{"compound": "monoclinic BaAgSbSe₃", "space_group": "P2₁/m, #11", "system": "(001) surface plane, 9.0 Å slab", "method": "DFT-HSE06", "electron affinity (EA) [eV]": 3.81}
{"compound": "monoclinic CsAuSe₃", "space_group": "C2/c, #15", "system": "(001) surface plane, 10.6 Å slab", "method": "DFT-HSE06", "electron affinity (EA) [eV]": 3.05}